DFT results

Formula & Space group & Theory & Result \\
\hline
V2Ir3Pt3 & Pm & r²SCAN & N(EF) with SOC 0.73 per eV per atom; atomization energy per atom with SOC 5.95 eV atom⁻¹ \\
Cu5AgAu6 & Immm & r²SCAN & N(EF) with SOC 0.30 per eV per atom \\
Y7Ga2Te2 & Imm2 & r²SCAN & N(EF) with SOC 0.47 per eV per atom \\
TiTa2Nb2B6 & Cmmm & r²SCAN & N(EF) with SOC 0.20 per eV per atom; atomization energy per atom with SOC 7.24 eV atom⁻¹ \\
CsFeNpS3 & Cmcm & r2SCAN+rVV10 & N(EF) with SOC 0.11 per eV per atom \\
Ti5Fe4Au & P4/mmm & r²SCAN & N(EF) with SOC 0.68 per eV per atom \\
Mn2Co2RhIrAl2 & P-4m2 & r²SCAN & N(EF) with SOC 0.44 per eV per atom; atomization energy per atom with SOC 4.89 eV atom⁻¹ \\
CuGa2Te4 & I-42m & r2SCAN+rVV10 & N(EF) with SOC 0.45 per eV per atom \\